First-principles data

Q: What does r2SCAN+rVV10 with HSE06 band edges give for P-3m1 MgBr2(0001) on Pnma Ca3SiO(110)?
A: The band offset VBM(MgBr2) − VBM(Ca3SiO) is -5.75 eV and the band offset CBM(MgBr2) − CBM(Ca3SiO) is -0.849 eV.

Q: What does r2SCAN+rVV10 give for PbI2(0001) [4H polytype] grown on KBiS2(10-14)?
A: The interface separation energy is 0.223 J/m2, the smallest cross-interface atomic separation is 3.50 Å and the interface dipole is 0.0267 eV.

Q: What does r2SCAN+rVV10 give for a W(110)/tetragonal zirconia-type ZrO2(001) stack (remark: this method failed a lab check: a work of adhesion's change between two substrates)?
A: The work of interfacial separation per unit area is 2.13 J/m2, the work of adhesion (lesser of the work of separation and twice the metal surface energy) is 2.13 J/m2 and the wetting angle is 117 degrees.

Q: What does HSE06 with spin–orbit coupling give for the interface of InGaAs (In content 81.25%) with InGaAs (In content 56.25%) on In0.5625Ga0.4375As(001)?
A: The band offset CBM(In0.5625Ga0.4375As) − CBM(In0.8125Ga0.1875As) is 0.0974 eV, the band offset VBM(In0.8125Ga0.1875As) − VBM(In0.5625Ga0.4375As) is 0.0757 eV, the calculated energy gap of In0.8125Ga0.1875As is 0.423 eV and the calculated energy gap of In0.5625Ga0.4375As is 0.596 eV.

Task: estimate the r2SCAN+rVV10 result for the NiAl(110)–single-layer antimonene interface.
Answer: unrelaxed interfacial cleavage energy 1.14 J/m2, interfacial separation d_int 2.42 Å, contact work function 4.89 eV and E_vac(with sheet) − E_vac(without sheet) -0.665 eV

Task: estimate the r2SCAN+rVV10 with HSE06 band edges result for the LiBr(100)/SrMoO4(001) heterojunction.
Answer: band offset VBM(LiBr) − VBM(SrMoO4) 1.60 eV and band offset CBM(LiBr) − CBM(SrMoO4) 2.55 eV

Q: What does HSE06 with spin–orbit coupling give for the interface of ZnCdSe (Zn content 43.75%) with Zn0.25Mg0.75Se0.75Te0.25 on InP(001)?
A: The band offset CBM(Zn0.25Mg0.75Se0.75Te0.25) − CBM(Zn0.4375Cd0.5625Se) is 0.861 eV, the band offset VBM(Zn0.4375Cd0.5625Se) − VBM(Zn0.25Mg0.75Se0.75Te0.25) is 0.0629 eV, the calculated energy gap of Zn0.4375Cd0.5625Se is 1.68 eV and the calculated energy gap of Zn0.25Mg0.75Se0.75Te0.25 is 2.61 eV.

Q: What does r2SCAN+rVV10 with HSE06 band edges give for WTeS/PtSeS bilayer (remark: this method failed a lab check: barrier for holes)?
A: The band offset VBM(PtSeS) − VBM(WTeS) is -0.675 eV.

Task: estimate the r2SCAN+rVV10 result for P-3m1 MgCl2(0001) on R-3m CsICl2(01-12).
Answer: interface separation energy 0.116 J/m2, smallest cross-interface atomic separation 3.43 Å and interface dipole -0.0819 eV

Q: What does r2SCAN+rVV10 give for Pm-3m ScPt3(100) on P21/c HfO2(111)?
A: The smallest cross-interface atomic separation is 2.00 Å and the interface dipole is 0.214 eV.

Task: estimate the r2SCAN+rVV10 with HSE06 band edges result for GaP(111)B covered by SiTe2(10-10) (remark: this method failed a lab check: a barrier's change between two metals on one substrate).
Answer: barrier height Φ_Bn 1.03 eV and barrier height Φ_Bp 1.18 eV

Q: What does r2SCAN+rVV10 give for Pd(111) grown on Sb(0001)?
A: The interface separation energy is 2.32 J/m2, the smallest cross-interface atomic separation is 2.51 Å and the ΔΦ (Pd relative to Sb) is 0.970 eV.

Q: What does r2SCAN+rVV10 with HSE06 band edges give for the NbS2–single-layer MoSe2 interface (remark: this method failed a lab check: a barrier's change between two contacts, against spectra)?
A: The barrier height Φ_Bn is 1.75 eV and the barrier height Φ_Bp is 0.0510 eV.

Q: What does r2SCAN+rVV10 with HSE06 band edges give for Mg2GeO4(111) covered by Ti(0001) (remark: this method failed a lab check: a barrier's change between two metals on one substrate)?
A: The barrier height Φ_Bn is 1.30 eV and the barrier height Φ_Bp is 3.95 eV.

Q: What does DFT-r2SCAN give for hexagonal TiTaVB6 (P-6m2, #187)?
A: The shear modulus is 243 GPa and the elastic modulus (E) is 562 GPa.

Task: estimate the r2SCAN+rVV10 result for P6/mmm YCu5(10-10) on P63mc AlN(11-20).
Answer: smallest cross-interface atomic separation 2.03 Å and interface dipole -0.445 eV

Task: estimate the r2SCAN+rVV10 with HSE06 band edges result for the Ge(110)/ScAlN2(110) [wurtzite (10-10)] heterojunction.
Answer: band offset VBM(Ge) − VBM(ScAlN2) 2.43 eV and band offset CBM(Ge) − CBM(ScAlN2) -1.11 eV

Task: estimate the r2SCAN+rVV10 with HSE06 band edges result for the KI(100)/Bi2Se3(0001) heterojunction.
Answer: band offset VBM(KI) − VBM(Bi2Se3) -0.242 eV and band offset CBM(KI) − CBM(Bi2Se3) 4.25 eV

Q: What does r2SCAN+rVV10 with HSE06 band edges give for P63/mmc Co(10-11) on Fm-3m CaO(100) (remark: this method failed a lab check: a barrier's change between two metals on one substrate)?
A: The barrier height Φ_Bn is 2.45 eV and the barrier height Φ_Bp is 2.86 eV.

Task: estimate the r2SCAN+rVV10 with HSE06 band edges result for the CuCl(110)/CuGaS2(110) heterojunction.
Answer: band offset VBM(CuCl) − VBM(CuGaS2) 0.0112 eV and band offset CBM(CuCl) − CBM(CuGaS2) 0.191 eV

Q: What does r2SCAN+rVV10 with HSE06 band edges give for the AlAs(110)/YScO3(001) heterojunction?
A: The band offset VBM(AlAs) − VBM(YScO3) is 2.70 eV and the band offset CBM(AlAs) − CBM(YScO3) is -1.62 eV.

Task: estimate the DFT-r2SCAN result for the a-SiO2/a-HfO2 interface with Ba–Cs oxide interlayer (cation ratio 50:50) (remark: a learned potential made the glass).
Answer: ΔV_T -1.86 V, added thickness 3.54 Å and energy relative to the crystalline oxide, normalised per cation -1.50 eV

Task: estimate the r2SCAN+rVV10 with HSE06 band edges result for BeTe(110) covered by monoclinic MoO2(10-1) (remark: this method failed a lab check: a barrier's change between two metals on one substrate).
Answer: barrier height Φ_Bn 2.11 eV and barrier height Φ_Bp 0.276 eV

Task: estimate the r2SCAN+rVV10 with HSE06 band edges result for the c-BN(100)/BaSrTi2O6(110) [perovskite (100)] heterojunction.
Answer: band offset VBM(BN) − VBM(BaSrTi2O6) 1.38 eV and band offset CBM(BN) − CBM(BaSrTi2O6) 3.87 eV